Computed values

When CsLi2Cl3 (Cmcm) is calculated with DFT (PBEsol), the lattice constant a is 9.514 Å, the lattice constant b is 11.43 Å and the lattice constant c is 5.770 Å.